First-principles data

With RPBE, we obtain for a Hf1 Sn2(11-21) slab (P6222, #180) (remark: on (11−21), with the saddle 0.06 eV below the gas) a RPBE energy barrier for dissociative chemisorption of H2O(g) of 0.00 eV. Calculations on a P1 Pd8 Si2(201) slab (C2/m, #12) with RPBE (remark: on (201), next to Pd) yield a RPBE energy barrier for dissociative chemisorption of H2O(g) of 1.25 eV, a dissociation barrier of adsorbed H2O (RPBE) of 1.43 eV, a DFT-RPBE transition state energy for dissociative chemisorption of H2O of 1.252 eV and a RPBE energy of H2O fragments coadsorbed on neighboring sites of 0.73 eV. Calculations on an In1 Pt2 Sb1(10-10) slab (P-6m2, #187) with RPBE (remark: on the In side of (10−10), O next to In, H to Pt) yield a RPBE energy barrier for dissociative chemisorption of H2O(g) of 0.78 eV, a dissociation barrier of adsorbed H2O (RPBE) of 0.97 eV, a DFT-RPBE transition state energy for dissociative chemisorption of H2O of 0.782 eV and a RPBE energy of H2O fragments coadsorbed on neighboring sites of 0.04 eV. With the study of a molecule's splitting in DFT (RPBE, on a path from the gas that only a learned potential relaxed), we obtain for a Cd1 Ni6 Y12(110) slab (Im-3, #204) (remark: on (110)) a RPBE energy barrier for dissociative chemisorption of H2O(g) of 0.00 eV. Calculations on the (10-12) surface of RhB (P63/mmc) with RPBE (remark: on (10−12), nearest to B and Rh) yield a RPBE energy barrier for dissociative chemisorption of H2O(g) of 0.34 eV, a dissociation barrier of adsorbed H2O (RPBE) of 0.58 eV, a DFT-RPBE transition state energy for dissociative chemisorption of H2O of 0.34 eV and a RPBE energy of H2O fragments coadsorbed on neighboring sites of -0.60 eV. With RPBE, we obtain for the (011) surface of In3AsSe2 (Immm) (remark: on (011), O next to In, H to Se) a RPBE energy barrier for dissociative chemisorption of H2O(g) of 0.86 eV, a dissociation barrier of adsorbed H2O (RPBE) of 1.00 eV, a DFT-RPBE transition state energy for dissociative chemisorption of H2O of 0.863 eV and a RPBE energy of H2O fragments coadsorbed on neighboring sites of 0.75 eV. Calculations on the (121) facet of vysotskite (PdS) with RPBE (remark: on (121), O next to Pd, H to S) yield a RPBE energy barrier for dissociative chemisorption of H2O(g) of 0.53 eV, a dissociation barrier of adsorbed H2O (RPBE) of 1.04 eV, a DFT-RPBE transition state energy for dissociative chemisorption of H2O of 0.525 eV and a RPBE energy of H2O fragments coadsorbed on neighboring sites of 0.19 eV. Calculations on a Li1 Rh1 Te2(0001) slab (P-3m1, #164) with RPBE (remark: on (0001), O next to Li, H to Te) yield a RPBE energy barrier for dissociative chemisorption of H2O(g) of 0.13 eV, a dissociation barrier of adsorbed H2O (RPBE) of 0.68 eV and a DFT-RPBE transition state energy for dissociative chemisorption of H2O of 0.127 eV. Calculations on a Hf1 Sb1 Zr1(001) slab (I4/mmm, #139) with RPBE (remark: on (001), next to Zr) yield a RPBE energy barrier for dissociative chemisorption of H2O(g) of 0.40 eV, a dissociation barrier of adsorbed H2O (RPBE) of 0.81 eV, a DFT-RPBE transition state energy for dissociative chemisorption of H2O of 0.40 eV and a RPBE energy of H2O fragments coadsorbed on neighboring sites of -1.16 eV.